Calculated properties

Formula & Functional & Remark & Result \\
\hline
GaAs with an a-Sm$_{0.9}$Al$_{0.1}$O$_{1.09}$N$_{0.27}$ overlayer & dielectric-dependent PBE0 & a learned potential made the glass; this method failed its lab check; 4f levels left out & computed forbidden gap width of the dielectric 3.744 eV \\
ZrSeS on MoTeS & HSE06 with r²SCAN's spin-orbit shift & - & computed band gap E$_{g}$ of MoTeS 1.490 eV; computed band gap E$_{g}$ of ZrSeS 1.376 eV \\